DFT results

Within Boltzmann equation in r²SCAN, BeGeN2 (P-42c, tetragonal) (temperature: 300) is found to have a directionally averaged lattice thermal conductivity κL at 300 K from the r2SCAN phonon BTE of 71.25 W m⁻¹ K⁻¹, a minimum over directions of the r2SCAN lattice thermal conductivity (LTC) at 300 K of 68.0 W m⁻¹ K⁻¹, a lattice thermal conductivity anisotropy ratio κ_max/κ_min at 300 K (BTE, r2SCAN) of 1.14 and a mean relative phonon linewidth at 300 K (BTE, r2SCAN) of 0.22 %. Experimentally, SiP (Cmc21) has a formation enthalpy of -61.9 kJ/mol (298 K). SiP (Pm) was studied in r²SCAN, where its formation energy per atom equals -0.1 eV/atom. Os3Al2Ge2Si (P-4n2, tetragonal) (temperature: 300) was studied in r²SCAN, where its largest eigenvalue of κ_lat (r2SCAN, phonon BTE, T = 300 K) equals 2.72 W m⁻¹ K⁻¹, its directionally averaged lattice thermal conductivity κl at 300 K for a monoisotopic composition (Peierls–Boltzmann equation, r2SCAN) equals 2.51 W m⁻¹ K⁻¹, its four-phonon scattering fraction for heat-carrying modes at 300 K from the Boltzmann transport equation with r2SCAN equals 15.9 %, its phonon mean free path at which the normalized cumulative κL reaches 0.5 (BTE with r2SCAN, T = 300 K) equals 48.2 nm, its κL along a at 300 K (BTE, r2SCAN) equals 2.72 W m⁻¹ K⁻¹ and its b-axis κl at T = 300 K obtained by solving the BTE with the r²SCAN functional equals 2.72 W m⁻¹ K⁻¹. ThZrNi2InBi (Fdd2) was studied in r²SCAN, where its volume per atom equals 22 Å³/atom. BeSiO3 (R-3c, rhombohedral) was studied in HSE, where its volume per atom equals 7 Å³/atom. Within r²SCAN, YScSe3 (Pnma, orthorhombic) is found to have a rigidity modulus of 32 GPa and a tensile modulus of 83 GPa. Ag8BrCl (P4/nmm, tetragonal) was studied in r²SCAN, where its variation of reflectance R with polarisation at 633 nm equals 13 points. Within Boltzmann equation in r²SCAN, Mg2Hf(CN2)N2 (P-3m1) (temperature: 300) is found to have an isotropic average of the lattice thermal conductivity at 300 K at the r2SCAN level of 13.1 W m⁻¹ K⁻¹, a mean relative phonon linewidth at 300 K (BTE, r2SCAN) of 1.64 % and a wave-like tunneling fraction of the lattice thermal conductivity at 300 K from the Boltzmann transport equation with r2SCAN of 1.96 %. Within derived from AMSET without the carriers' screening of phonons (r²SCAN's bands fitted to HSE06's, with spin-orbit coupling), and from the phonons' Boltzmann equation (r²SCAN+U), PbCu2O2 (C2/c) (temperature: 300) is found to have a p-type zT_max at 600 K with κ_lat extrapolated from 300 K of 0.26. The (211) surface of Tl8Al6Si6O24ClF (P23) was studied in r²SCAN (remark: may be polar), where its surface formation energy equals 1.1 J/m2. Within r²SCAN+rVV10, Hf4GeSe9 (R-3m, rhombohedral) is found to have a magnetization M of 0.0 μ_B/atom. Within r²SCAN, LiMgO (P-3m1, trigonal) is found to have a variation of reflectance R with polarisation at 633 nm of 61 points and an a* minus b* in the CIE L*a*b* colour space of -17. WOF2 (I4/m) (temperature: 300) was studied in HSE, where its proportion of heat-carrying phonon scattering due to 4-phonon interactions at 300 K (Peierls-Boltzmann equation, HSE06 hybrid functional) equals 13.6 % and its phonon MFP at 50% of cumulative κL at 300 K from the HSE06 Boltzmann transport equation equals 20.7 nm. Within r²SCAN+U with independent particles and r²SCAN+U's gap, at long wavelengths, NbVO4 (I41md, tetragonal) is found to have an IPA birefringence Δn(0) in the static limit of 0.022 and an index of refraction n(λ → ∞) at the independent-particle level of 2.65. zinc-blende ZnPo was studied in Boltzmann transport with scattering in proportion to the density of states (r²SCAN's bands fitted to HSE06's, with spin-orbit coupling), where its Seebeck coefficient α (no doping, 300 K, 1/τ ∝ DOS) equals -67 μV/K and its p-type Seebeck coefficient S (10²⁰ cm⁻³, 300 K, DOS-proportional scattering) equals 39 μV/K. Within an independent-particle absorption spectrum (r²SCAN+rVV10, shifted to HSE06's gap), HgCdTe2 (P-4m2, tetragonal) is found to have a calculated blueshift of the optical absorption onset from the electronic band gap of 0.04 eV, a birefringence at 589 nm of 0.024 and a n(589 nm) of 3.43. Within Boltzmann equation in r²SCAN, calcite-type AlBO3 (temperature: 300) is found to have a directionally averaged lattice thermal conductivity κL at 300 K from the r2SCAN phonon BTE of 44.35 W m⁻¹ K⁻¹, a lattice contribution to the thermal conductivity along the least conducting axis at 300 K, calculated by solving the BTE with the r²SCAN functional of 42.60 W m⁻¹ K⁻¹, a lattice thermal conductivity anisotropy ratio κ_max/κ_min at 300 K (BTE, r2SCAN) of 1.06, a mean relative phonon linewidth at 300 K (BTE, r2SCAN) of 0.55 % and a wave-like tunneling fraction of the lattice thermal conductivity at 300 K from the Boltzmann transport equation with r2SCAN of 1.03 %. Within r²SCAN+D4, Li2Ag4Te3 (P21/c, monoclinic) is found to have a crystal density of 6.90 g/cm^3 and a decomposition energy ΔEd (compound minus competing phases) of 66 meV/atom. Within ensemble Monte Carlo (on r²SCAN's valleys corrected by HSE06), MgZnO2 (Cmmm, orthorhombic) is found to have an average electron transit velocity for the first 50 nm traveled in a 300 kV/cm field of 1.89 10⁷ cm/s and an electron vd (300 kV/cm) of 2.00 10⁷ cm/s. MnRuSn (Pnma, orthorhombic) was studied in r²SCAN, where its volume per atom equals 16 Å³/atom. BaNbVO6 (Pmc21) was studied in the Bethe-Salpeter equation (on r²SCAN's bands), where its BSE binding energy of the lowest singlet exciton equals 0.971 eV, its E(first bright exciton) − E(S1) equals 11 meV, its E(first non-dark singlet) − E(S1) equals 11 meV, its total oscillator strength f_tot of the first bright exciton equals 1.87 per nm³, its polarization-maximized oscillator strength of the lowest bright excitonic transition equals 5.6 per nm³ and its exciton singlet–triplet splitting equals 261.6 meV. Within r²SCAN, for the best-conducting or the mean polarisation, ScCu3Ga2 (P-3m1, trigonal) (remark: above a zero of ε1 at 2.81 eV that is too damped to count) is found to have a ħω_p of the lowest plasmon (most conductive polarisation or polarisation average) of 14.08 eV. Within r²SCAN, RbAu (Pm-3m, cubic) is found to have a magnetization M of 0.0 μ_B/atom. Within r²SCAN, Si13C14P (21-31) (R3, rhombohedral) is found to have a surface formation energy of 3.2 J/m2.